Zn2GaSi (space group Fm-3m), at 8 GPa / DFT-PBE (remark: doubtful: the k-mesh, or the interpolation on it, may be too coarse) / density of electronic states g(E) within roughly 0.2 eV on either side of the Fermi level 0.411 states/eV per atom / mean Fermi velocity ⟨v<sub>F</sub>⟩ 11.09 10⁵ m/s
Cu<sub>5</sub>Pt (space group P4/mmm, No. 123), using the NiCu<sub>5</sub> cell parameters / DFT-PBEsol / density of electronic states g(E) within roughly 0.2 eV on either side of the Fermi level 0.375 states/eV per atom
SnW<sub>2</sub>S<sub>6</sub> (space group P3m1, No. 156) / PBE+D3(BJ) / density of electronic states g(E) within roughly 0.2 eV on either side of the Fermi level 0.069 states/eV per atom
Pt<sub>2</sub>PdCo<sub>3</sub> (space group P3m1, No. 156), using the Co<sub>3</sub>PdNi<sub>2</sub> cell parameters / DFT-PBE / density of electronic states g(E) within roughly 0.2 eV on either side of the Fermi level 0.907 states/eV per atom / spin polarization around the Fermi energy -52.63 % / largest local magnetic moment (spin contribution) 1.839 μB